First-principles data

## AgCuZn2 (space group R-3m), (11-20) surface, 8.2 Å film
DFT (r2SCAN) results
calculated energy gap: 0.00 eV

## WMoCr(100) surface (space group P4/nmm, tetragonal), 4.6 Å film
mBEEF results
remark: doubtful: it includes the strain energy of another functional's geometry
surface formation energy: 3.54 J/m^2

## BaZrSiO5 (space group C2/c, monoclinic), lutetium substituting for barium (Lu_Ba), 1 in 4
OFR2 results
net μ_spin per cell: 1 μB
maximum spin magnetic moment on a single atom: 0.306 μB

## AuAg(11-20) surface (space group P-6m2, hexagonal), 8.6 Å film
DFT (r2SCAN) results
WF: 4.54 eV